Calculated properties

Hf on In's site next to a vacancy of In in InGaZnO4 in P2/m (Ga and Zn ordered in rows, charge -1, spin 1/2, on the In site with 6 O at a mean 2.19 Å and the In site with 6 O at a mean 2.19 Å, about C1 symmetry, nucleus: In with 6 O at 2.09 to 2.27 Å, 2.23 Å from the atom with the most spin) was studied in DD-PBE0 on HSE06 geometries (remark: the isotropic part lacks core polarization), where its isotropic ¹¹⁵In hyperfine coupling a equals -73.7 MHz and its axial ¹¹⁵In hyperfine coupling b (A∥ = a + 2b) equals -2.11 MHz. Within DD-PBE0 on HSE06 geometries, a F_{i}-H_{i} pair in cubic diindium trioxide (charge +1, spin 1/2, about C1 symmetry, nucleus: In with 6 O at 2.09 to 2.24 Å, 2.24 Å from the atom with the most spin) (remark: the defect's images may have set the spin's place; the isotropic part lacks core polarization) is found to have an isotropic ¹¹⁵In hyperfine coupling a of -278 MHz and an axial ¹¹⁵In hyperfine coupling b (A∥ = a + 2b) of -5.62 MHz. Within DD-PBE0 on HSE06 geometries, a vacancy of In in zinc-blende InP in F-43m (charge -2, spin 1/2, about C3v symmetry, nucleus: In with 4 P at 2.56 Å, 6.36 Å from the atom with the most spin, mean of 3 alike) (remark: the isotropic part lacks core polarization) is found to have an isotropic ¹¹⁵In hyperfine coupling a of 5.20 MHz and an axial ¹¹⁵In hyperfine coupling b (A∥ = a + 2b) of 3.45 MHz. In_{Hf} in monoclinic hafnium(IV) oxide (charge +1, spin 1, about C1 symmetry, nucleus: In with 7 O at 2.08 to 2.50 Å, part of the defect, 2.21 Å from the atom with the most spin) was studied in r2SCAN on HSE06 geometries (remark: a lower, rearranged state exists; the isotropic part lacks core polarization), where its isotropic ¹¹⁵In hyperfine coupling a equals -105 MHz and its axial ¹¹⁵In hyperfine coupling b (A∥ = a + 2b) equals 1.51 MHz.